First-principles data

Q: What does LDA give for tetragonal MgTaCo2 in P4/mmm, No. 123 (+1.6% biaxial strain in the (001) plane)?
A: The density of states within about 0.2 eV of the Fermi level is 0.945 states/eV per atom, the mean Fermi velocity is 2.476 10⁵ m/s, the spin polarisation near the Fermi level is 8.98 % and the largest spin moment on one atom is 0.148 μB.

Task: estimate the HISS+SOC result for Ta4Cr3 in P6/mmm.
Answer: density of states within about 0.2 eV of the Fermi level 0.556 states/eV per atom, shear modulus (Hill average) 71.60 GPa, Young's modulus (Hill average) 195.5 GPa, elastic constant C11 380.5 GPa, elastic constant C12 246.2 GPa and elastic constant C13 128.4 GPa

Q: What does PBEsol+D3(BJ) give for hexagonal KAuTe in P6_3/mmc, No. 194?
A: The energy of formation is -0.56 eV per atom.

Q: What does rVV10 give for Bi3AsS3Te3 in Pm?
A: The computed band gap is 0.25 eV.

Q: What does LDA give for tetragonal HfZrAg10 in I4/mmm, No. 139?
A: The volume is 16.7 Å³ per atom.

Q: What does HSE06 give for tetragonal Zn3S2Se in I-4m2, No. 119 (-1.5% biaxial strain in the (100) plane, other dimensions held)?
A: The computed smallest direct gap is 3.043 eV.

Q: What does MACE-MPA-0 (machine-learned potential) give for Cu2AuIn in P4/mmm?
A: The volume is 15.9 Å³ per atom.

Task: estimate the r²SCAN50 result for CaGeO3 in Pm-3m (on the lattice of CaSiO3).
Answer: computed smallest direct gap 10.57 eV

Task: estimate the PBEsol result for triclinic SiGeO4 in P1, No. 1 (+0.5% biaxial strain in the (100) plane).
Answer: energy relative to the unstrained cell 0.153 meV/atom and mean in-plane stress, positive in tension 0.369 GPa

Q: What does HISS give for tetragonal Ga4BAs5 in I-4, No. 82?
A: The mean electron mass is 0.29 electron masses.

Task: estimate the PBEsol result for orthorhombic GaAl4N5 in Immm, No. 71.
Answer: computed band gap 3.02 eV

Task: estimate the r²SCAN+rVV10 result for monoclinic SnSeS4 in P2/m, No. 10 (at 2 GPa).
Answer: longest distance from Sn to its first shell of neighbours 2.552 Å and change in volume -5.535 %

Task: estimate the r2SCAN result for rhombohedral CuSiSbS in R3m, No. 160.
Answer: volume 21.9 Å³ per atom

Q: What does GFN1-xTB (tight binding) give for trigonal InGaPAs in P3m1, No. 156?
A: The volume is 24.5 Å³ per atom.

Q: What does MS-PBEl give for orthorhombic Cs3Li2Cl5 in Imm2, No. 44?
A: The computed smallest direct gap is 5.768 eV.

Task: estimate the HSE06 result for rhombohedral Cd3HgSe4 in R3m, No. 160 (on the lattice of Cd3HgS4).
Answer: computed band gap 1.15 eV

Q: What does PET-OMat-S (machine-learned potential) give for monoclinic Sr5MgS6 in C2/m, No. 12 (+2.4% uniaxial strain along [010], other dimensions held)?
A: The lowest optical phonon at the zone centre (negative if imaginary) is 39.76 cm⁻¹.

Q: What does HSE06 give for tetragonal CsZnTlF4 in I4mm, No. 107 (remark: without LO-TO splitting)?
A: The top optical phonon is 390 cm⁻¹.

Q: What does r2SCAN give for trigonal Pt3Au2Cu in P-3m1, No. 164?
A: The energy of formation is -0.05 eV per atom.

Q: What does PBEsol give for trigonal Ca2Cu3 in P-3m1, No. 164?
A: The energy of formation is -0.06 eV per atom.

Task: estimate the r2SCAN result for Ag2CdPbSe2Te2 in Fmm2.
Answer: computed band gap 0.00 eV

Q: What does rVV10 give for α-O (at 3 GPa)?
A: The lattice constant a is 3.826 Å, the lattice constant b is 4.855 Å, the lattice constant c is 3.085 Å and the density is 1.997 g/cm³.
As measured, O2 (α, C2/m) at ambient pressure has a density of 1.53 g/cm³ (crystallographic).

Q: What does MACE-MPA-0 (machine-learned potential) give for tetragonal BaCuGe3 in I4mm, No. 107 (on the lattice of BaAuGe3) (remark: without LO-TO splitting)?
A: The top optical phonon is 150 cm⁻¹.

Task: estimate the BEEF-vdW result for cubic Y3SiC in Pm-3m, No. 221.
Answer: energy of formation -0.50 eV per atom